With r²SCAN+D3(BJ)-ATM, we obtain for AuIn5Sc in P4/mmm, no. 123 a heat of formation of -0.28 eV atom⁻¹.

With optPBE-vdW, we obtain for TaNbNi4Al6 in I4/mmm a heat of formation of -0.54 eV atom⁻¹.

Calculations on HfSe6Ti2 in P-31m, no. 162 with DFT-r2SCAN (remark: doubtful: it includes the strain energy of another functional's geometry) yield a heat of formation of -1.37 eV atom⁻¹.

Calculations on Ge2SnTa in P3m1, no. 156 with DFT-r2SCAN yield a heat of formation of 0.33 eV atom⁻¹.

With DFT-PBEsol, we obtain for N2VW2Zr in Amm2, no. 38 a heat of formation of -0.65 eV atom⁻¹.

Calculations on CaP4Pd2 in I4/mmm, no. 139 with WC yield a heat of formation of -0.60 eV atom⁻¹.

Calculations on Mg2Cd5Te7 in R3m with PBEsol+D3(BJ) (remark: doubtful: it includes the strain energy of another functional's geometry) yield a heat of formation of -0.39 eV atom⁻¹.

Calculations on N2OTaY in Ima2, no. 46 with optB86b-vdW (remark: doubtful: it includes the strain energy of another functional's geometry) yield a heat of formation of -2.14 eV atom⁻¹.